crystal & space group & case & functional & remark & result \\
\hline
ordered CdS$_{0.2}$Se$_{0.8}$ & I$\bar{4}$ & (100) slab, 14.3 Å film & hybrid DFT (HSE06) & - & mean distance to the nearest neighbour 2.545 Å; distance between the film's outermost nuclei 14.23 Å; shortest distance between two atoms 2.369 Å \\
Cu3Au-type TiIr$_{3}$ & - & Ir-site Cd (CdIr), 1 in 24 & hybrid DFT (HSE06) & - & density of states within about 0.4 eV of the Fermi level 0.474 states/eV per atom \\
CuH$_{3}$NCl & I2$_{1}$3 & Cl-site S (SCl), 1 in 8 & r²SCAN+D3(BJ)-ATM & - & calculated widest gap near the Fermi level 2.574 eV; calculated gap between filled and empty levels 0.000 eV \\
IrO$_{2}$ (iridium oxide) & P4$_{2}$/mnm & Ir-site Ti (TiIr), 1 in 8 & PET-MAD-S 1.6 (machine-learned potential) & - & substitution energy -6.40 eV \\
HfZr$_{5}$S$_{2}$Se$_{10}$ & P1 & - & r²SCAN+D3(BJ) & - & volume 25.0 Å³ per atom \\
LiAlSi2O6 & C222 & Hg substituting for Al, 1 in 4 & LAK & - & net spin moment of the cell 1 μB; largest spin moment on one atom 0.205 μB \\
CsYIn$_{2}$Br$_{6}$ & R3 & neutral Y-on-In antisite (YIn) (site 2 of 2), 30-atom cell & hybrid DFT (HSE06) & - & calculated widest gap near the Fermi level 2.162 eV; calculated gap between filled and empty levels 0.745 eV; net spin moment of the cell 2 μB; largest spin moment on one atom 0.530 μB \\
NiZnGa & P4$_{2}$/mmc & neutral missing Ni atom (VNi), 24-atom cell & hybrid DFT (HSE06) & - & density of states within about 0.4 eV of the Fermi level 0.262 states/eV per atom \\
ordered Cd$_{0.6}$Hg$_{0.4}$S & Imm2 & - & PET-OMat-S (machine-learned potential) & - & shear modulus (Hill average) 17.56 GPa; Young's modulus (Hill average) 47.30 GPa; Poisson's ratio (Hill average) 0.347; longitudinal speed of sound in a polycrystal 3.647 km/s; transverse speed of sound in a polycrystal 1.765 km/s; elastic Debye temperature 198.1 K \\
CaPb2Br6 & - & Se substituting for Br (next to 3 Pb) in a sheet, 1 in 18 & DFT-PBEsol & - & net spin moment of the cell 1 μB; largest spin moment on one atom 0.365 μB \\
NiAuIn$_{2}$ & P$\bar{3}$m1 & (10$\bar{1}$0) slab, 7.2 Å film & hybrid DFT (HSE06) & doubtful: it includes the strain energy of another functional's geometry & surface energy 0.83 J/m² \\
YB$_{4}$ (yttrium tetraboride) & P4/mbm & (101) slab, 6.9 Å film & DFT (r2SCAN) & - & density of states within about 0.2 eV of the Fermi level 0.159 states/eV per atom \\